RPBE gives aluminum diffusion in bulk face-centered cubic rhodium (remark: the same calculation in r2SCAN missed its lab check) an activation energy for migration of the Al–vacancy pair on Rh sites of 1.55 eV.